Calculated properties

Ca1 Cl6 Ti1 (space group R-3)
functional: HLE17
lowest photon energy hν with α ≥ 10 μm⁻¹: 2.233 eV
reflectivity at 589 nm: 22.75 %
index of refraction at 589 nm: 2.820
extinction coefficient k at 589 nm: 0.100
index of refraction at 193 nm: 0.888
extinction coefficient k at 193 nm: 0.160

GeSiO3 (space group P2/c)
functional: DFT-LDA
m_e*: 1.51 m_0

Ba3 O6 Sn2 Sr1 (space group P-3m1)
functional: EV93
m_e*: 0.63 m_0

F7 Sr1 Ta1 (space group P21/m)
functional: DFT (PBEsol)
remark: doubtful
m_e*: 5.66 m_0

Ge1 S1 Sn1 Te1 (space group P4/mmm)
functional: PET-MAD-S 1.6 (machine-learned potential)
bulk modulus: 52 GPa

CdClI (space group P-1), Cm order with 58% unlike pairs
functional: rev-vdW-DF2
computed band gap: 2.15 eV

Zn6NAsBi2 (space group Fm-3m)
functional: PET-OMat-S (machine-learned potential)
E_form: 0.28 eV atom⁻¹

Ba1 Nb2 O6 Sr1 (space group Fm-3m)
functional: DFT (PBEsol)
E_form: -2.99 eV atom⁻¹

In2 Pd3 (space group P-3m1)
functional: MACE-MPA-0 (machine-learned potential)
E_form: -0.37 eV atom⁻¹

Ba2 O6 Sc1 Sr1 (space group Fm-3m)
functional: optB88-vdW
density of states N(E) averaged over approximately E_F ± 0.2 eV: 1.661 states/eV per atom

CaYPTe (space group R3m)
functional: r2SCAN meta-GGA
remark: without LO-TO splitting
highest phonon wavenumber at q = 0 (without LO–TO splitting): 255 cm-1

Ta2TiSiC4 (space group P3m1), P3m1 order with 40% unlike pairs
functional: HSEsol
computed band gap: 0.00 eV

Ge2 Ru1 Zr2 (space group P4/mbm), -0.5% uniaxial strain along [110]
functional: r2SCAN meta-GGA
mean transverse strain ε_trans: 0.134 %

Co2 Nb3 Pt1 Si3 (space group P3m1)
functional: r2SCAN meta-GGA
magnetization M: 0.11 Bohr magnetons per atom

Ge1 Mg1 Na2 S4 (space group I-42m)
functional: BLYP+D3
average volume per atom: 21.8 A^3/atom

Ni1 Pt2 Si3 Ti3 (space group P3m1), -1% uniaxial strain along [11-20]
functional: LAK
remark: doubtful
m_e*: 2.16 m_0

Be1 Cd1 Hg1 S4 Zn1 (space group Cm)
functional: PET-OMAD-S (machine-learned potential)
average volume per atom: 20.3 A^3/atom

Mg5 Pb1 S4 Se2 (space group P3m1)
functional: PET-OMat-S (machine-learned potential)
E_form: -1.20 eV atom⁻¹

O6 Si1 Sn1 Zn2 (space group R3)
functional: vdW-DF
E_form: -1.79 eV atom⁻¹

C1 In2 N2 O2 (space group P63/mmc)
functional: HSE06 hybrid DFT
m_e*: 0.42 m_0

C4H6N4O4 (space group R-3), at 2 GPa
functional: rVV10
wavenumber of the lowest-lying optical phonon at the Brillouin zone centre (negative if imaginary): 52.55 cm-1

Al8P7As (space group Fmm2)
functional: MGGAC
m_e*: 0.33 m_0

Fe3 La1 O9 Sr2 (space group P-3m1)
functional: HSE12s
computed band gap: 0.00 eV

arsenous chloride (AsCl3) (space group R-3), at 6 GPa
functional: HSE06+D3
change in cell volume: -34.75 %

Ta1 Zn7 (space group Fm-3m)
functional: PET-OMAD-S (machine-learned potential)
average volume per atom: 14.5 A^3/atom

B1 In4 N1 P4 (space group R3m)
functional: MACE-MPA-0 (machine-learned potential)
Hill shear modulus: 25.98 GPa
modulus of elasticity (Hill average): 70.01 GPa
elastic tensor component C11: 111.6 GPa
elastic tensor component C12: 56.93 GPa
elastic tensor component C13: 51.40 GPa
elastic tensor component C33: 151.1 GPa

Cl8 Cs1 F4 K3 (space group I4/mmm)
functional: vdW-DF2
m_e*: 0.61 m_0

NaBaCdSb (space group F-43m)
functional: PET-OMat-S+D3(BJ) (machine-learned potential)
bulk modulus: 26 GPa

BaSrZrTiO6 (space group F-43m)
functional: HSE06 hybrid DFT
computed direct gap E_g,dir: 3.881 eV

Ce2 Ge1 Ni1 (space group P21/m)
functional: MACE-MPA-0 (machine-learned potential)
wavenumber of the lowest-lying optical phonon at the Brillouin zone centre (negative if imaginary): 46.68 cm-1

CdAl2HfO6 (space group P-6m2)
functional: r2SCAN meta-GGA
volumetric mass density: 5.955 g/cc
average nearest-neighbour interatomic distance: 1.988 Å
a: 3.351 Å
cell length c: 12.64 Å
Al-site bond length averaged over the 6 nearest neighbours: 2.133 Å

Ga3Al5PAs7 (space group R3m), at 4.5 GPa
functional: PET-OMat-S (machine-learned potential)
average volume per atom: 21.9 A^3/atom